When double perovskite Sr2AlTaO6 in Fm-3m (-1.2% uniaxial strain along [001]) is calculated with r2SCAN, the lowest zone-centre optic mode frequency (negative when imaginary) is 27.36 cm^-1.
When TaRuNiCu in I-4m2, No. 119 is calculated with MACE-MPA-0 (machine-learned potential), the lowest zone-centre optic mode frequency (negative when imaginary) is 135.6 cm^-1.
When La4N2O3 in C2/m, No. 12 is calculated with PBEsol, the lowest zone-centre optic mode frequency (negative when imaginary) is 67.39 cm^-1, the average ε∞ is 5.854, the average lattice thermal conductivity at room temperature is 3.149 W/(m·K), the κl,avg (300 K, no isotope scattering) is 3.150 W/(m·K) and the n∞ (orientational average) is 2.420.
When In2AlGaSe4 in I-42m, No. 121 is calculated with HSE06, the lowest zone-centre optic mode frequency (negative when imaginary) is -41.41 cm^-1.
When HfNb2O4 in I41/amd, No. 141 is calculated with PET-OMat-S (machine-learned potential) (remark: doubtful: this method may have relaxed the cell to another structure than the given one), the lowest zone-centre optic mode frequency (negative when imaginary) is -267.4 cm^-1.
When PbNb2GaSb2 in P-4m2, No. 115 is calculated with PBEsol, the lowest zone-centre optic mode frequency (negative when imaginary) is 76.85 cm^-1.
We ran PET-MAD-S 1.6 (machine-learned potential) on L12 Pd3Sn and found that its lowest zone-centre optic mode frequency (negative when imaginary) is 107.8 cm^-1.
When BaLaPt2Bi2 in P-3m1, No. 164 is calculated with HSE06, the lowest zone-centre optic mode frequency (negative when imaginary) is 37.80 cm^-1.